Calculated properties

[r2SCAN] orthorhombic TiW2Ni (space group Pmma): density = 13.49 g/cm³, energy above competing phases = 19 meV/atom, cohesive energy = 6.52 eV/atom, states at Fermi level = 0.44 per eV per atom
[r2SCAN] monoclinic Rh2Si3Bi (space group P21/m): volume = 18.1 Å³ per atom
[PBEsol] hexagonal CdPo (space group P63mc), (10-10) surface: ionization potential = 4.87 eV
[r2SCAN] orthorhombic TaW4C5 (space group Amm2), (001) surface: surface energy = 3.59 J/m²
[r²SCAN+rVV10] ThTe2 (space group P4/nmm): net magnetic moment = 0.00 μB per atom
[r²SCAN+U] trigonal TiV2O4 (space group P-3m1): bulk modulus = 119 GPa
[r2SCAN] monoclinic Zn2MoO5 (space group P21/c): formation energy = -1.83 eV per atom
[r2SCAN] Th2ZrNbSb2 (space group Immm): mean linear thermal expansion at 300 K in the full quasi-harmonic approximation by r2SCAN = 8.1 10⁻⁶/K, share of the positive part of the expansion at 300 K that modes with a negative Grüneisen parameter cancel, by r2SCAN = 0.00 %
[r²SCAN+U] monoclinic ScCrF5 (space group C2/c) (remark: the magnetic order is undecided): net magnetic moment = 0.57 μB per atom
[r2SCAN] LaHg2 (space group P63/mmc): density = 11.53 g/cm³, energy above competing phases = 146 meV/atom, cohesive energy = 2.06 eV/atom, states at Fermi level = 0.47 per eV per atom
[r²SCAN+U] cubic YMo3O6 (space group Ia-3): density = 6.02 g/cm³, energy above competing phases = 127 meV/atom
[r2SCAN] cubic Tl2Ni2O7 (space group Fd-3m): net magnetic moment = 0.00 μB per atom
[r2SCAN] marcasite-type CoAs2, (001) surface, no spin: surface energy = 1.35 J/m²
[r2SCAN] orthorhombic SrOs2O6 (space group Pmma): density = 8.16 g/cm³, cohesive energy = 5.51 eV/atom
[r²SCAN+rVV10] monoclinic Rb5K4Pt2C4I5 (space group C2/m): bulk modulus = 21 GPa
[AFQMC on cohesion (with the RPA's size correction)] monoclinic Ba2C3 (space group C2/m): cohesive energy by AFQMC = 5.34 eV per atom, share of the cohesive energy that comes from correlation = 35 %
[r2SCAN] MnZrGeN3 (space group Pm): net magnetic moment = 0.00 μB per atom
[r2SCAN] orthorhombic Pt3AgO (space group Pmmm): volume = 14.7 Å³ per atom
[r²SCAN+rVV10] monoclinic NbNi3Se5 (space group C2/m): formation energy = -0.53 eV per atom
[r2SCAN] orthorhombic AlGe2N3 (space group Pca21): net magnetic moment = 0.00 μB per atom
[DD-RSH-CAM with spin-orbit coupling] monoclinic MgGeO3 (space group Cc): theoretical excess of the least direct gap over the band gap by DD-RSH-CAM = 0.00 eV
[r2SCAN] tetragonal NbPO5 (space group P42/m): formation energy = -2.44 eV per atom
[HSE06] Na2TeI6 (space group P21/c): theoretical band gap = 2.32 eV
[PBEsol] orthorhombic Cu2AuSn (space group Pmmn): net magnetic moment = 0.00 μB per atom